| crystal | symmetry | case | method | remark | result |
|---|---|---|---|---|---|
| otherwise H-covered Si(110) | - | reaction In(CH3)3(g) → In(CH3)2* + CH3* (dissociative adsorption) at two bonded surface atoms (bare Si and bare Si), 1.25 nm² cell | r2SCAN+rVV10 | not checked against measurements | reactant adsorption energy (negative if bound) -0.83 eV; reaction energy with the separated reactants as the zero of energy, to the product -3.27 eV |
| amorphous In-Ga-Zn oxide (In:Ga:Zn = 1:1:4) | - | O atom (bonded to 2 In and 1 Zn; 3.51 Å from the defect) at an O vacancy (charge 0; the missing O was bonded to 1 In, 1 Ga and 1 Zn; nearest metals In at 1.1 Å, Zn at 1.8 Å, Ga at 2.9 Å, Zn at 3.1 Å and Zn at 3.3 Å) | DFT (r2SCAN) | such values missed their lab check; a learned potential made the glass | ¹⁷O C_Q 5.62 MHz; quadrupolar asymmetry parameter η_Q 0.44 |
| Si(001)-2×1 with H background coverage around the reaction site and one C atom just beneath that site | - | reaction Si2H6(g) → SiH3* + SiH3* (dissociative adsorption) at the two atoms of one dimer (bare Si and bare Si), 2.36 nm² surface cell | r2SCAN+rVV10 | this method missed its lab check on barriers; a lower path may exist | E_a from the adsorbed state 0.52 eV; transition state energy with respect to the isolated reactants 0.04 eV; reverse reaction barrier 2.72 eV; E_a,overall (largest energy increase from any state to a later one) 0.52 eV |
| Sc3NiSi3 | #12 | r2SCAN-optimized geometry with lattice parameters b < a < c | DFT (r2SCAN) | - | average Fermi velocity 3.07 ×10⁵ m/s |